P-62m CaAgP(10-10) on R3m MoS2(0001) by r²SCAN+rVV10 with HSE06 band edges → valence band step from MoS2 to CaAgP 1.16 eV, conduction band step from MoS2 to CaAgP -0.11 eV
I41/amd BaCu2O2(100) on Fm-3m Li2O(111) by r²SCAN+rVV10 with HSE06 band edges → valence band step from Li2O to BaCu2O2 1.02 eV, conduction band step from Li2O to BaCu2O2 -3.06 eV